We ran LAK on r²SCAN geometries on a Ga atom (bonded to 4 O; 2.78 Å from the defect) at interstitial H (charge -1; as H on metal; nearest metals Ga at 1.6 Å, Ga at 2.2 Å, In at 2.2 Å, Ga at 2.8 Å and Zn at 3.0 Å) in a-InGaZnO$_{4}$ (cooling rate 270 K/ps) (remark: such values missed their lab check; a learned potential made the glass; usually not the lowest form at this charge; the sign means little, as η is near 1) and found that its C_Q(⁷¹Ga) is -14.1 MHz.